Calculated properties

Q: What does PBE+D3(BJ) give for VPtTe4 (P2/m) (+1.5% uniaxial strain along [001])?
A: The distance from tellurium to the furthest atom in its first coordination sphere is 2.747 Å and the average transverse strain is -0.608 %.

Q: What does DFT-PBEsol give for a 2D sheet of CaH2O2?
A: The E_vac − E_CBM is 1.1 eV.

Task: estimate the DFT-PBEsol result for HfNbN2 (P-6m2).
Answer: mass per unit volume 11.18 g/cc, mean nearest-neighbor separation 2.232 Å, lattice parameter along the a axis 2.994 Å, unit-cell parameter c 5.732 Å and mean bond length between the Hf site and its 6 nearest neighbours 2.271 Å

Task: estimate the DFT-PBEsol result for Sc3In3GaN7 (R3m) (+2.25% biaxial strain in the (0001) plane, other dimensions held).
Answer: directionally averaged hole effective mass (harmonic mean) 0.475 m0 and mean biaxial stress (tension positive) 10.06 GPa